[GGA-PBE] MoPt2Si3 in Pmc21 (remark: doubtful: it includes the strain energy of another functional's geometry): energy of formation = -0.6 eV per atom
[vdW-DF-cx] LiBi6Se8 in R-3, on the lattice of LiMo6Se8: density of states within about 0.4 eV of the Fermi level = 0.392 states/eV per atom
[PW91] MgSnN2 in P3m1: energy of formation = -0.4 eV per atom
[vdW-DF-cx] Sr2HfRuO6 in C2/m, ε_biax = +1.5% in the (001) plane: density of states within about 0.2 eV of the Fermi level = 0.291 states/eV per atom, spin polarisation near the Fermi level = -94.26 %, largest spin moment on one atom = 1.380 μB
[LDA (VWN)] BP in P-6m2, +2% biaxial strain in the (0001) plane: mean electron mass = 0.33 electron masses [expt.: unstrained BP (zincblende, F-43m): electron mass 0.67 m_e (300 K)]
[LDA] HfZrS4 in P-3m1, +4.5% (0001) biaxial strain, out-of-plane dimension fixed: energy relative to the unstrained cell = 43.80 meV/atom, mean in-plane stress, positive in tension = 6.865 GPa
[PET-OMat-S (machine-learned potential)] NbVO4 in I41md, -4.5% uniaxial strain along [001], other dimensions held: energy relative to the unstrained cell = 26.75 meV/atom, uniaxial stress, positive in tension = -16.32 GPa
[r²SCAN] TiSiC2 in P3m1, same cell size and shape as ZrSiC2: calculated band gap = 1.1 eV
[PBEsol+SOC] HfZr2TiSi8 in Amm2 (remark: doubtful: it includes the strain energy of another functional's geometry): energy of formation = -0.7 eV per atom
[PET-OMat-S (machine-learned potential)] Mn3ZnN in Pm-3m (remark: not the ground state; without LO-TO splitting): top optical phonon = 605 cm⁻¹
[rev-vdW-DF2] Mo3VS7Se in P3m1, -1.5% biaxial strain in the (0001) plane, other dimensions held: net moment = 0.1 μB per atom
[GGA-PBE] AlB2-type ZrB2 in P6/mmm, ε_biax = -2.4% in the (0001) plane: strain normal to the (0001) plane = 1.408 %
[GGA-PBE] GeSi11 in P3m1: volume = 21 Å³ per atom
[GGA-PBE] TiN: elastic constant C44 = 167.9 GPa, Poisson's ratio (Hill average) = 0.225, longitudinal speed of sound in a polycrystal = 9.949 km/s, transverse speed of sound in a polycrystal = 5.930 km/s, elastic Debye temperature = 920.1 K [expt.: C44 170 GPa (cubic), Poisson's ratio 0.25, longitudinal speed of sound 9.4 km/s (Brillouin scattering), transverse speed of sound 5.72 km/s (Brillouin scattering), Debye temperature 636 K (B1, calorimetric, computed per mole of metal atoms, not per mole of all atoms, low-temperature specific heat)]
[GGA-PBEsol] BaSrRu2O6 in P4/mmm: lattice constant a = 3.954 Å, lattice constant c = 7.898 Å, density = 7.034 g/cm³, mean distance to the nearest neighbour = 2.130 Å, shortest distance from Sr to its first shell of neighbours = 2.740 Å, longest distance from Sr to its first shell of neighbours = 2.796 Å
[SevenNet-l3i5 (machine-learned potential)] Sn2CGe in R3m: volume = 20 Å³ per atom
[GGA-PBE] CsTlCl2 in P-3m1: elastic constant C13 = 10.62 GPa, elastic constant C33 = 28.66 GPa, elastic constant C44 = 7.75 GPa, Poisson's ratio (Hill average) = 0.321, longitudinal speed of sound in a polycrystal = 2.306 km/s, transverse speed of sound in a polycrystal = 1.184 km/s
[PET-MAD-S 1.6 (machine-learned potential)] PbGe2SnTe5 in P3m1, ordered P3m1 structure with 30% unlike-atom pairs (remark: doubtful: it includes the strain energy of another functional's geometry): energy of formation = -0.2 eV per atom
[GGA-PBEsol] wurtzite InAs in P63mc, -3% biaxial strain in the (0001) plane: strain normal to the (0001) plane = 1.796 %
[GGA-PBE] Ruddlesden-Popper Sr2HfO4 in I4/mmm, ε_biax = -0.8% in the (100) plane: energy relative to the unstrained cell = 1.985 meV/atom, mean in-plane stress, positive in tension = -2.385 GPa
[r²SCAN] δ-NbN: density of states within about 0.2 eV of the Fermi level = 0.462 states/eV per atom
[GGA-PBEsol] Ga4P2SbAs in Cm: shortest distance from P to its first shell of neighbours = 2.342 Å, longest distance from P to its first shell of neighbours = 2.429 Å
[PBE+D4] AlB5N6 in R32: mean electron mass = 0.98 electron masses
[GGA-PBEsol] CdPSe3, sheet, +1% biaxial strain in its plane (remark: without LO-TO splitting): top optical phonon = 460 cm⁻¹
[LDA] Cr2OSI2 in Pmm2, under 3 GPa: net moment = 1.0 μB per atom
[MACE-MPA-0 (machine-learned potential)] HfSSe, sheet: mean in-plane Young's modulus of the sheet = 68.40 N/m
[SCAN] IrMn in P4/mmm, +2.4% (001) biaxial strain, out-of-plane dimension fixed: density of states within about 0.4 eV of the Fermi level = 1.067 states/eV per atom, largest spin moment on one atom = 3.225 μB, energy relative to the unstrained cell = 21.04 meV/atom, mean in-plane stress, positive in tension = 10.53 GPa
[TASK] AlB3N4 in P-6m2, under 2 GPa: calculated band gap = 3.3 eV
[SevenNet-0 (machine-learned potential)] Mg4HfTiO8 in P2221, +1.6% biaxial strain in the (001) plane: volume = 12 Å³ per atom
[rSCAN] KBiRu2O6 in Imm2, under uniaxial strain of -1.5% in the [001] direction: density of states within about 0.2 eV of the Fermi level = 0.283 states/eV per atom, spin polarisation near the Fermi level = -98.78 %, largest spin moment on one atom = 1.411 μB
[rev-vdW-DF2] tetragonal BaTiO3 in P4mm, +3.6% shear strain between [110] and [001] (remark: doubtful: the cells may differ in a second way, such as a distortion that only some of them made, so their differences needn't come from the stated change): calculated band gap = 2.1 eV [expt.: unstrained BaTiO3 (perovskite, P4mm): band gap 3.22 eV]
[PW91] AuCu3Sn4 in C2/m: calculated band gap = 0.0 eV